Simulation summary

monoclinic hafnium dioxide [P2₁/c], W-on-Hf substitution paired with a vacant Hf site, charge -1, spin 1/2, about C1 symmetry, nucleus: Hf with 7 O at 2.05 to 2.26 Å, 3.63 Å from the atom with the most spin | r2SCAN on HSE06 geometries (remark: this charge is never the stable one) | local spin population from Voronoi analysis 0.000 electrons
AlN (aluminium nitride), Hf-on-Al substitution paired with a Sc-on-Al substitution, charge 0, spin 1/2, about C1 symmetry, nucleus: Hf with 4 N at 2.02 to 2.09 Å, part of the defect, 3.02 Å from the atom with the most spin | r2SCAN on HSE06 geometries | local spin population from Voronoi analysis 0.268 electrons
diamond cubic Si [Fd-3m], Au on Si's site next to Te on Si's site, charge +1, spin 1, about C3v symmetry, nucleus: Si with 4 Si at 2.35 to 2.36 Å, 5.92 Å from the atom with the most spin, mean of 6 alike | PBEsol on HSE06 geometries (remark: the ground state is unsure) | local spin population from Voronoi analysis 0.034 electrons
4H-carborundum [P6₃mc], F-on-C substitution paired with a Ti-on-Si substitution, 4H polytype, charge 0, spin 1/2, on the hexagonal site of Si and the quasi-cubic site of C, about Cs symmetry, nucleus: Ti with 3 C at 1.99 to 2.08 Å and 1 F at 2.02 Å, part of the defect and with the most spin | PBEsol on HSE06 geometries | local spin population from Voronoi analysis 0.438 electrons
baddeleyite (zirconium oxide), Ge-on-Zr substitution paired with a Si-on-Zr substitution, charge +1, spin 1/2, about C1 symmetry, nucleus: Si with 4 O at 1.64 to 1.68 Å, part of the defect, 2.84 Å from the atom with the most spin | DD-PBE0 on HSE06 geometries | local spin population from Voronoi analysis -0.004 electrons
zincblende GeSi, Co-on-Si substitution, an ordered alloy, charge 0, spin 1/2, about C3v symmetry, nucleus: Si with 4 Ge at 2.39 to 2.41 Å, 3.97 Å from the atom with the most spin, mean of 3 alike | PBEsol on HSE06 geometries (remark: another electronic state than HSE06's; may be spin-contaminated) | local spin population from Voronoi analysis 0.025 electrons
HfZrO4 [Pc], N on O's site next to Ti on Hf's site, polar orthorhombic phase, Hf and Zr in alternate (001) planes, charge 0, spin 1/2, on the O site with 2 Hf and 1 Zr at a mean 2.11 Å, about C1 symmetry, nucleus: Ti with 1 N at 1.94 Å and 6 O at 2.02 to 2.32 Å, part of the defect, 1.94 Å from the atom with the most spin | DD-PBE0 on HSE06 geometries (remark: this charge is never the stable one) | local spin population from Voronoi analysis -0.017 electrons
A-lanthanum(III) oxide, native O interstitial paired with a native O interstitial, charge -1, spin 1/2, about C1 symmetry, nucleus: La with 7 O at 2.32 to 2.78 Å, 4.81 Å from the atom with the most spin | PBEsol on HSE06 geometries (remark: this charge is never the stable one) | local spin population from Voronoi analysis 0.011 electrons
GaP (gallium monophosphide), Ti-on-Ga substitution, charge -1, spin 1, about Td symmetry, nucleus: Ga with 4 P at 2.33 to 2.37 Å, 3.87 Å from the atom with the most spin, mean of 12 alike | DD-PBE0 on HSE06 geometries | local spin population from Voronoi analysis 0.014 electrons